First-principles data

Compound & Space group & Theory & Hyperbolic bandwidth [eV] & Average imaginary part of the interband relative permittivity (800–2500 nm) \\
\hline
Al3 Cu2 Ni1 & Cmmm, orthorhombic & DFT (r2SCAN) & 0.00 & 16 \\
Hf3 Rh3 Zr2 & Immm, orthorhombic & DFT (r2SCAN) & 0.00 & 46 \\
Mg2Rh5BeB2 & P4/mbm & DFT (r2SCAN) & 0.00 & 28 \\
Pt5 Te1 Zn1 & P4/mmm, tetragonal & DFT (r2SCAN) & 0.00 & 69 \\
Ag1 Au3 Zn8 & Fmmm, orthorhombic & DFT (r2SCAN) & 0.00 & 30 \\
Ni9 V1 Zn2 & P4/mmm, tetragonal & DFT (r2SCAN) & 0.00 & 68 \\
Ca2 Si3 Zn5 & P$\bar{4}$m2, tetragonal & DFT (r2SCAN) & 0.00 & 25 \\
Ca1 Si3 Sr1 & Cmcm, orthorhombic & DFT (r2SCAN) & 0.00 & 25 \\
Ga1 Pd3 & Cmcm, orthorhombic & DFT (r2SCAN) & 0.00 & 33 \\
As1 Ni5 & Cmmm, orthorhombic & DFT (r2SCAN) & 0.00 & 56 \\
MgGa2Al3 & C2/m & DFT (r2SCAN) & 0.00 & 91 \\
Ag1 La1 Zn2 & Cmcm, orthorhombic & DFT (r2SCAN) & 0.00 & 44 \\
Ga3 La2 Si1 & Fmmm, orthorhombic & DFT (r2SCAN) & 0.00 & 14 \\
BaAsF & C2/m & r2SCAN+rVV10 & 0.31 & 5.0 \\
Mg2 Pd3 Sc2 & R$\bar{3}$m, rhombohedral & DFT (r2SCAN) & 0.00 & 34 \\
Ca2Pt2In3Ge & Cm & DFT (r2SCAN) & 0.00 & 29 \\
Al4 Mg1 & Immm, orthorhombic & DFT (r2SCAN) & 0.00 & 59 \\
ScMg2Rh2 & Cmmm & DFT (r2SCAN) & 0.00 & 38 \\
As1 S3 Se2 Th6 & C2/m, monoclinic & DFT (r2SCAN) & 0.00 & 34 \\
Ag1 Au2 Ca3 & P4/mmm, tetragonal & DFT (r2SCAN) & 0.00 & 4.2 \\
ScAu5 & Cmmm & DFT (r2SCAN) & 0.00 & 33 \\
Ca2 Cu1 N1 Rh1 & P4/mmm, tetragonal & DFT (r2SCAN) & 0.25 & 16 \\
Sc1 Zn1 Zr2 & I4/mmm, tetragonal & DFT (r2SCAN) & 0.00 & 47 \\
La3Zn2Al7 & R-3m & DFT (r2SCAN) & 0.00 & 55 \\
Al2 O6 Sb1 & P4$_{2}$/mnm, tetragonal & DFT (r2SCAN) & 0.00 & 1.9 \\
Ir1 La2 Pd3 Sn4 & P$\bar{4}$m2, tetragonal & DFT (r2SCAN) & 0.00 & 31 \\
La2CuZnAs2O2 & P-4m2 & DFT (r2SCAN) & 0.66 & 4.3 \\
IrZn5 & Cmmm & DFT (r2SCAN) & 0.00 & 35 \\
Ca1 La2 Mg1 Ru1 & P4/mmm, tetragonal & DFT (r2SCAN) & 0.00 & 38 \\
Ag3 Ga9 Sr1 & C2/m, monoclinic & DFT (r2SCAN) & 0.00 & 80 \\
B1 Ni4 P1 & P4/mmm, tetragonal & DFT (r2SCAN) & 0.00 & 30 \\
Pd1 Te4 & Pmna, orthorhombic & r2SCAN+rVV10 & 0.00 & 44 \\